Al2TaNbO8 (#8) by SevenNet-l3i5 (machine-learned potential) => bulk modulus 176 GPa
SnSiO4 (#3) by DFT-PBE => volume 15.8 Å³/atom